We ran r2SCAN on AlNb6Rh (Pm-3) and found that its absorption cross section per unit volume of a small sphere in water from 400 to 700 nm is 11 μm²/μm³ and its absorption cross section per unit volume of a small sphere in water from 700 to 1350 nm is 2.5 μm²/μm³.

We ran r2SCAN on Y4ON3 (Pm-3m) and found that its absorption cross section per unit volume of a small sphere in water from 400 to 700 nm is 6.2 μm²/μm³ and its absorption cross section per unit volume of a small sphere in water from 700 to 1350 nm is 38 μm²/μm³.

We ran r2SCAN on N3Y4 (Pm-3m) and found that its absorption cross section per unit volume of a small sphere in water from 400 to 700 nm is 20 μm²/μm³ and its absorption cross section per unit volume of a small sphere in water from 700 to 1350 nm is 14 μm²/μm³.

We ran r2SCAN on AlNb3Ti4 (P4/mmm) and found that its absorption cross section per unit volume of a small sphere in water from 400 to 700 nm is 15 μm²/μm³ and its absorption cross section per unit volume of a small sphere in water from 700 to 1350 nm is 3.5 μm²/μm³.

When Au6ZnZr2 (C2/m) is calculated with r2SCAN, the absorption cross section per unit volume of a small sphere in water from 400 to 700 nm is 13 μm²/μm³ and the absorption cross section per unit volume of a small sphere in water from 700 to 1350 nm is 5.9 μm²/μm³.

When Pt7Sb4Sm3 (C2/m) is calculated with r2SCAN, the absorption cross section per unit volume of a small sphere in water from 400 to 700 nm is 13 μm²/μm³ and the absorption cross section per unit volume of a small sphere in water from 700 to 1350 nm is 5.8 μm²/μm³.

We ran r2SCAN on TaW (Imma) and found that its absorption cross section per unit volume of a small sphere in water from 400 to 700 nm is 12 μm²/μm³ and its absorption cross section per unit volume of a small sphere in water from 700 to 1350 nm is 4.4 μm²/μm³.

We ran r2SCAN on CuPtSc2 (Fm-3m) and found that its absorption cross section per unit volume of a small sphere in water from 400 to 700 nm is 28 μm²/μm³ and its absorption cross section per unit volume of a small sphere in water from 700 to 1350 nm is 7.1 μm²/μm³.

We ran r2SCAN on Ge2LaSn (P4/mmm) and found that its absorption cross section per unit volume of a small sphere in water from 400 to 700 nm is 13 μm²/μm³ and its absorption cross section per unit volume of a small sphere in water from 700 to 1350 nm is 2.8 μm²/μm³.

We ran r2SCAN on Al2LaRh2 (I4/mmm) and found that its absorption cross section per unit volume of a small sphere in water from 400 to 700 nm is 19 μm²/μm³ and its absorption cross section per unit volume of a small sphere in water from 700 to 1350 nm is 5.5 μm²/μm³.

We ran r2SCAN on Cu2Pd8Sn (C2/m) and found that its absorption cross section per unit volume of a small sphere in water from 400 to 700 nm is 18 μm²/μm³ and its absorption cross section per unit volume of a small sphere in water from 700 to 1350 nm is 4.2 μm²/μm³.

When Sc2PTe2 (R-3m) is calculated with r2SCAN+rVV10, the absorption cross section per unit volume of a small sphere in water from 400 to 700 nm is 16 μm²/μm³ and the absorption cross section per unit volume of a small sphere in water from 700 to 1350 nm is 10 μm²/μm³.